Simulation summary

SevenNet-l3i5 (machine-learned potential) gives Cd substituting for Ga (site 1 of 2) in In3Ga2AlN6 in R3 (1 in 4) a substitutional energy of 2.13 eV.
MS-B86bl predicts that Li substituting for Mo in 2H-MoS2 in P63/mmc (1 in 8) (remark: doubtful: it includes the strain energy of another functional's geometry) has a substitutional energy of 4.65 eV.
r2SCAN+D3(BJ) gives Ba substituting for Sr in scheelite-type SrMoO4 in I41/a (1 in 8) a substitutional energy of 0.28 eV.
DFT-PBEsol gives B substituting for C (next to 3 Hf and 3 Ta) in V2HfTa2C5 in R3m (1 in 20) (remark: doubtful) a substitutional energy of 0.71 eV.
DFT (r2SCAN) gives bismuth at the tin position in Sn$_{3}$Au$_{4}$ in I$\bar{4}$3d, #220 (1-in-12 replacement) a substitutional energy of 0.20 eV.
SOGGA11 predicts that zinc at the gallium position (site 3 of 5) in Ga$_{5}$InAs$_{4}$Sb$_{2}$ in Pmm2, #25 (1-in-10 replacement) has a substitutional energy of 0.21 eV.
hybrid DFT (HSE06) gives Ag substituting for Cd in CdZn2S3 in Imm2 (1 in 5) (remark: doubtful: it includes the strain energy of another functional's geometry) a substitutional energy of 2.53 eV.
DFT-PBEsol gives arsenic at the tellurium position (next to 1 Pt and 2 V) in a sheet of V$_{2}$PtTe$_{6}$ (1-in-18 replacement) a substitutional energy of 0.50 eV.
DFT (r2SCAN) predicts that Sn substituting for As in Sc10Sb3As3 in P-62m (1 in 6) has a substitutional energy of 1.09 eV.
DFT-PBEsol gives ruthenium at the hafnium position in Hf$_{2}$Ge in I4/mcm, #140 (1-in-16 replacement) a substitutional energy of 1.24 eV.
DFT-PBEsol gives iodine at the sulfur position in ordered HgS$_{0.5}$Te$_{0.5}$ in I$\bar{4}$2d, #122 (1-in-8 replacement) a substitutional energy of 0.01 eV.
mBEEF gives sulfur at the oxygen position in ScCaAsO in Pmma, #51 (1-in-8 replacement) (remark: doubtful: it includes the strain energy of another functional's geometry) a substitutional energy of 3.72 eV.
PET-OMat-S (machine-learned potential) gives Sb substituting for Se in Gd5Se2O10Br3 in C2/m (1 in 4) a substitutional energy of -1.04 eV.
rVV10 gives palladium at the silicon position in α-cristobalite SiO$_{2}$ (1-in-8 replacement) (remark: doubtful: it includes the strain energy of another functional's geometry) a substitutional energy of 9.99 eV.
DFT-PBEsol gives antimony at the lead position (site 1 of 2) in Pb$_{4}$MgS$_{5}$ in C2/m, #12 (1-in-12 replacement) a substitutional energy of 1.21 eV.
MS1 predicts that scandium at the hafnium position (site 2 of 2) in ZnHf$_{4}$GeC$_{2}$ in P$\bar{6}$m2, #187 (1-in-16 replacement) (remark: doubtful: it includes the strain energy of another functional's geometry) has a substitutional energy of 0.29 eV.